With AM05, we obtain for Ta2W2Mo (space group I4mm) (remark: doubtful: it includes the strain energy of another functional's geometry) an enthalpy of formation of -0.1 eV/atom.

Calculations on tetragonal Ru₃CuAl₄ (space group No. 123) with MS-B86bl (remark: doubtful: it includes the strain energy of another functional's geometry) yield an enthalpy of formation of -0.7 eV/atom.

Calculations on Li2CdSiSeSTe2 (space group Cm) with DFT-PBEsol yield an enthalpy of formation of -0.7 eV/atom.

Calculations on monoclinic Ba₂CdAl₂O₆ (space group No. 12) with MACE-MPA-0 (machine-learned potential) yield an enthalpy of formation of -2.5 eV/atom.

Calculations on cubic MgHf₃C (space group No. 221) with r²SCAN+SOC (remark: doubtful: it includes the strain energy of another functional's geometry) yield an enthalpy of formation of -0.4 eV/atom.

Calculations on Ta3Mo3Pt2 (space group R32) with SevenNet-l3i5 (machine-learned potential) yield an enthalpy of formation of -0.4 eV/atom.

Calculations on monoclinic Sr₂La₂O₂S₃ (space group No. 12) with MACE-MPA-0 (machine-learned potential) yield an enthalpy of formation of -2.6 eV/atom.

Calculations on cubic Y₂GaAg (space group No. 225) with PET-OMAD-S (machine-learned potential) yield an enthalpy of formation of -0.5 eV/atom.

Calculations on cubic TaW₂Ru (space group No. 216) with DFT (LDA) yield an enthalpy of formation of 0.0 eV/atom.

With DFT-HSE06, we obtain for hexagonal MoSi₂C₃ (space group No. 186) an enthalpy of formation of 0.1 eV/atom.

With DFT-r2SCAN, we obtain for monoclinic Na₂CdSiSe₂Te₂ (space group No. 5) an enthalpy of formation of -0.7 eV/atom.

Calculations on tetragonal Na₄OCl₂ (space group No. 139) with DFT (LDA) yield an enthalpy of formation of -1.8 eV/atom.

With DFT-PBEsol, we obtain for tetragonal ZnTl₂Se₄ (space group No. 111) an enthalpy of formation of -0.3 eV/atom.

Calculations on Al4SeS5 (space group Cm) with PBEsol+D3 (remark: doubtful: it includes the strain energy of another functional's geometry) yield an enthalpy of formation of -1.1 eV/atom.

With DFT-HSE06, we obtain for tetragonal TiPd (space group No. 129) an enthalpy of formation of -0.6 eV/atom.

With RPA@r²SCAN, we obtain for TaNbMo4 (space group P-3m1) an enthalpy of formation of -0.1 eV/atom.

With DFT-r2SCAN, we obtain for monoclinic Ag₂CdGeTeSe₃ (space group No. 8) an enthalpy of formation of -0.3 eV/atom.

With rev-vdW-DF2, we obtain for Nb2P3 (space group P-6m2) an enthalpy of formation of -0.7 eV/atom.

Calculations on trigonal IrCu₂Al₃ (space group No. 164) with r²SCAN+SOC yield an enthalpy of formation of -0.5 eV/atom.

Calculations on Cs2SI2Cl2Br2 (space group Fmmm) with r²SCAN+D3(BJ)-ATM (remark: doubtful: it includes the strain energy of another functional's geometry) yield an enthalpy of formation of -1.2 eV/atom.

With DFT-PBEsol, we obtain for tetragonal HgS (space group No. 136) an enthalpy of formation of -0.2 eV/atom. Experimentally, HgS (P3121) has a formation enthalpy of -58.2 kJ/mol (298 K, red form).

With SevenNet-0 (machine-learned potential), we obtain for rhombohedral ordered Cd₀.₂₅Hg₀.₂₅Zn₀.₅O (space group No. 160) an enthalpy of formation of -1.0 eV/atom.

Calculations on trigonal HfWSe₂Te₂ (space group No. 156) with rVV10 yield an enthalpy of formation of -0.5 eV/atom.

With DFT-PBEsol, we obtain for tetragonal CuAl₃Sb₂Te₂ (space group No. 115) an enthalpy of formation of -0.2 eV/atom.

Calculations on orthorhombic InAg₃ (space group No. 47) with LAK (remark: doubtful: it includes the strain energy of another functional's geometry) yield an enthalpy of formation of 0.1 eV/atom.

Calculations on rhombohedral Sr₂Ir₃Ge (space group No. 166) with SevenNet-l3i5 (machine-learned potential) yield an enthalpy of formation of -0.4 eV/atom.

Calculations on triclinic CsRb₃TlBr₅ (space group No. 1) with DFT-PBEsol yield an enthalpy of formation of -1.7 eV/atom.

With DFT-PBEsol, we obtain for monoclinic SrSF (space group No. 12) an enthalpy of formation of -2.7 eV/atom.

With vdW-DF3-opt2, we obtain for Sn2TiS2Se4 (space group P3m1) an enthalpy of formation of -0.6 eV/atom.

Calculations on hexagonal Ni₆BSi₂ (space group No. 189) with OFR2 yield an enthalpy of formation of -0.5 eV/atom.

Calculations on monoclinic WNb₃Si₃Ge (space group No. 6) with BEEF-vdW (remark: doubtful: it includes the strain energy of another functional's geometry) yield an enthalpy of formation of -0.2 eV/atom.

Calculations on SrNiGeN (space group P4/nmm) with OFR2 (remark: doubtful: it includes the strain energy of another functional's geometry) yield an enthalpy of formation of -0.7 eV/atom.